First-principles data

| Compound | Space group | Case | Functional | Result |
|---|---|---|---|---|
| cubic Ti₃GaN | #221 | - | DFT-PBEsol | D(E) averaged from about 0.4 eV below to about 0.4 eV above E_F 1.044 states/eV per atom; maximum phonon frequency at Γ (simulation cell) 670.1 cm⁻¹ |
| hexagonal Cd₂MnSe₃ | #186 | lattice fixed to that of Cd₂MnS₃ | DFT-PBEsol | D(E) averaged from about 0.4 eV below to about 0.4 eV above E_F 0.187 states/eV per atom; degree of spin polarisation around E_F -54.38 %; max. atomic spin moment m_s 4.090 μ_B |
| hexagonal Mg₂NiAl₃ | #194 | - | HISS+SOC | D(E) averaged from about 0.4 eV below to about 0.4 eV above E_F 0.251 states/eV per atom |
| monoclinic Sr₂ZnCd₃Al₂Si₂ | #5 | - | r2SCAN+D3(BJ) | D(E) averaged from about 0.4 eV below to about 0.4 eV above E_F 0.227 states/eV per atom |
| tetragonal FeIn₃ | #136 | lattice fixed to that of RuIn₃ | DFT (r2SCAN) | D(E) averaged from about 0.4 eV below to about 0.4 eV above E_F 0.446 states/eV per atom; degree of spin polarisation around E_F -1.39 %; max. atomic spin moment m_s 2.475 μ_B |
| hexagonal Sc₃CoAl₃Ge₂ | #189 | - | SCAN | D(E) averaged from about 0.4 eV below to about 0.4 eV above E_F 0.332 states/eV per atom |
| orthorhombic V₆MoW₃ | #38 | - | HSEsol | D(E) averaged from about 0.4 eV below to about 0.4 eV above E_F 0.807 states/eV per atom; excess enthalpy over a mechanical mixture of I4/mmm V₃W₂ and I4/mmm V₃Mo₂ 1.700 meV per atom |
| rhombohedral Y₂CS | #166 | - | DFT-PBEsol | D(E) averaged from about 0.4 eV below to about 0.4 eV above E_F 0.196 states/eV per atom |